DFT results

- HfSiO4 on (001)-oriented Si, mean line of the regular Si atoms inside the amorphous HfSiO4 in a stack: r²SCAN ΔSCF on HSE06 geometries (remark: one small model of the interface; includes this model's interface dipole) core-level Si 2p binding energy (from the valence band maximum of Si, calibrated to one measured line) 102.76 eV
- SiO2/4H-SiC(11-20) interface, mean line of the regular Si atoms inside the 4H-SiC in a stack: HSE06 ΔSCF (remark: one small model of the interface) core-level Si 2p binding energy (from the valence band maximum of 4H-SiC, calibrated to one measured line) 99.23 eV